Simulation summary

According to PBEsol, a two-dimensional (2D) nanosheet of RePtSe₂Te₂ has a density of states within about 0.2 eV of the Fermi level of 0.535 states/eV per atom.
At the r²SCAN level, MgSc2HfO6 in R3 shows a shear modulus (Hill average) of 86.14 GPa, a Young's modulus (Hill average) of 222.3 GPa, an elastic constant C11 of 317.7 GPa, an elastic constant C12 of 147.0 GPa and an elastic constant C13 of 105.0 GPa.
At the r²SCAN level, Ta₂Si in I4/mcm, No. 140 (under uniaxial strain of +0.8% in the [100] direction) shows a volume of 16.1 Å³/atom.
According to TPSS, SnGeSTe in Pm (-3% uniaxial strain along [010]) (remark: doubtful: the gap is so narrow that the bands may be inverted) has a hole mass (harmonic mean over directions) of 0.316 m_e.
According to r²SCAN+SOC, In₃Y₄Fe₂ in P2/m, No. 10 has a computed band gap of 0.00 eV.
At the LDA level, HfAlGe in Cmcm, No. 63 (+0.75% (001) biaxial strain) shows a density of states within about 0.2 eV of the Fermi level of 0.421 states/eV per atom, an energy relative to the unstrained cell of 0.836 meV/atom and a mean in-plane stress, positive in tension of 1.165 GPa.
At the SOGGA level, Pb2CdS2Se in C2 shows a hole mass (harmonic mean over directions) of 0.250 m_e.
According to r²SCAN, ordered Ga₀.₂₅Al₀.₇₅As₀.₂₅Sb₀.₇₅ in P3m1, No. 156 has a volume of 27.9 Å³/atom.
At the SevenNet-0 (machine-learned potential) level, Ca₂IrO₄ in P4/mmm, No. 123 shows a formation energy of -1.89 eV/atom.
According to LDA, BaNbAs₂ in P6₃/mmc, No. 194 (remark: doubtful: it includes the strain energy of another functional's geometry) has a formation energy of -0.79 eV/atom.
At the HSEsol level, HfRh4In2Si in P4/mmm (-2% biaxial strain in the (001) plane) shows a density of states within about 0.2 eV of the Fermi level of 0.295 states/eV per atom and a mean in-plane stress, positive in tension of -6.413 GPa.
At the PBEsol level, WInO₄ in P3̄m1, No. 164 (-3% (101̄0) biaxial strain) shows a mean electron effective mass of 1.95 m_e.
At the PBEsol level, InSnCu₂ in P3̄m1, No. 164 (P3̄m1 site ordering, fraction of unlike pairs = 25%) shows a density of states within about 0.4 eV of the Fermi level of 0.356 states/eV per atom and an energy relative to the P-3m1 order with 50% unlike pairs of 5.040 meV/atom.
At the r²SCAN level, CuAl₆ in C2/m, No. 12 (at p = 15 GPa) shows a lattice constant a of 4.655 Å, a lattice constant b of 2.687 Å, a lattice constant c of 15.17 Å, a density of 3.966 g/cm³, a mean distance to the nearest neighbour of 2.611 Å and a shortest distance from Al to its first shell of neighbours of 2.510 Å.
According to r²SCAN, ReSTe in F-43m (-3% uniaxial strain along [110]) has an energy relative to the unstrained cell of 8.349 meV/atom and a uniaxial stress, positive in tension of -4.135 GPa.
According to MN12-SX, Mg3Nb6O11 in P-3m1 (-1.5% biaxial strain in the (0001) plane) has a computed band gap of 1.26 eV.
According to OFR2, Ta₂TiSi₂C₅ in P3m1, No. 156 has a volume of 12.4 Å³/atom.
According to optB88-vdW, W₂MoSiC₄ in P3m1, No. 156 (P3m1 site ordering, fraction of unlike pairs = 30%) (remark: doubtful: it includes the strain energy of another functional's geometry) has a formation energy of 0.29 eV/atom.
According to r²SCAN, SrMn₇O₁₂ in Im3̄, No. 204 (-1% (001) biaxial strain) has a volume of 10.0 Å³/atom.
At the PBEsol level, NiCo₃Ag₃Cu in P4̄m2, No. 115 shows a volume of 12.9 Å³/atom.
According to PET-OMat-S (machine-learned potential), TiNb5Si3 in R3 has a lowest optical phonon at the zone centre (negative if imaginary) of 116.4 cm⁻¹.
At the PBEsol level, SrLa2Te2F4 in I4/mmm (+2% uniaxial strain along [001]) shows a computed band gap of 0.58 eV.
According to rVV10, C₆H₁₄Cl₄CoN₂ in P2₁/c, No. 14 has a net magnetic moment of 0.11 μB/atom.
According to optB88-vdW, Mg4Sn3 in Immm (remark: doubtful: it includes the strain energy of another functional's geometry) has a formation energy of -0.12 eV/atom.
According to TASK, Cu2ScAlSe4 in Aem2 has a computed band gap of 0.75 eV.
At the r²SCAN+rVV10 level, C₅H₁₃N₃O₃ in P1̄, No. 2 (-1% (001) biaxial strain) (remark: doubtful) shows a mean electron effective mass of 6.51 m_e.
According to PBEsol, LaY₂Co₂B₂N₃ in I4/mmm, No. 139 has a lattice constant a of 3.509 Å, a lattice constant c of 20.17 Å, a density of 6.664 g/cm³ and a mean distance to the nearest neighbour of 2.002 Å.
At the r²SCAN level, ordered Sr₀.₅Ca₀.₅Co₂C₂ in I422, No. 97 shows a density of 4.527 g/cm³, a mean distance to the nearest neighbour of 2.031 Å, a lattice constant a of 6.079 Å, a lattice constant c of 8.167 Å and a mean distance from the C site to its 3 nearest neighbours of 1.786 Å.
According to PBEsol, Y2Ru3Ag in R-3m has a formation energy of -0.18 eV/atom.
At the r²SCAN level, Y3TiO in Pm-3m (on the lattice of Y3ZrO) shows an elastic constant C44 of 59.81 GPa, a largest spin moment on one atom of 1.394 μB, a Poisson's ratio (Hill average) of 0.260, a longitudinal speed of sound in a polycrystal of 5.085 km/s, a transverse speed of sound in a polycrystal of 2.897 km/s and an elastic Debye temperature of 338.4 K.
At the SevenNet-0 (machine-learned potential) level, HfCoGe₂ in P4/nmm, No. 129 shows a shear modulus (Hill average) of 43.83 GPa, a Young's modulus (Hill average) of 117.0 GPa, an elastic constant C11 of 160.2 GPa, an elastic constant C12 of 112.1 GPa, an elastic constant C13 of 83.36 GPa and an elastic constant C33 of 179.1 GPa.
At the PBEsol level, V₄Pd₃Pt in Fmm2, No. 42 (constrained to the Ti₄Pd₃Pt lattice) shows a net magnetic moment of 0.24 μB/atom.